Calculated properties

V6CoGa (Pm-3), (100) surface, ending in half a plane of V over V2Co
functional: DFT-r2SCAN
work function: 4.28 eV

Y2CdGe2 (P4/mbm), (110) surface plane, terminated by half a plane of Cd over Y
functional: DFT-r2SCAN
work function: 3.72 eV

Y5Al2Sb (I4/mcm), (101) surface plane, terminated by Y over Y and Al
functional: DFT-r2SCAN
work function: 2.89 eV

Ba2SrSnO (Imma), (011) surface plane, terminated by half a plane of O over 2 Ba
functional: r2SCAN+rVV10
work function: 2.49 eV

V4MoFe (P4/mmm), (001) surface, ending in V over V and Fe
functional: DFT-r2SCAN
work function: 3.38 eV

PtCuSn2 (P-3m1), (10-10) surface plane, terminated by Sn over PtCu
functional: DFT-r2SCAN
work function: 4.45 eV

LaRu3Si2 (P6/mmm), (0001) surface plane, terminated by half a plane of LaSi2 over 3 Ru
functional: DFT-r2SCAN
work function: 3.42 eV

Sc3AuGa5 (P-62m), (11-21) surface plane, terminated by 2 Ga over 2 Sc
functional: DFT-r2SCAN
work function: 4.24 eV

HoNiSi2 (Cmcm), (001) surface plane, terminated by HoNiSi2 over HoNiSi2
functional: DFT-r2SCAN
work function: 4.18 eV

ScCrC2 (P63/mmc), (0001) surface, ending in C over Cr
functional: DFT-r2SCAN
work function: 5.64 eV

BiRhS (P2_13), (110) surface plane, terminated by S over Rh
functional: DFT-r2SCAN
work function: 4.90 eV

TaFe2 (P63/mmc), (0001) surface, ending in 3 Fe over Ta
functional: DFT-r2SCAN
work function: 4.59 eV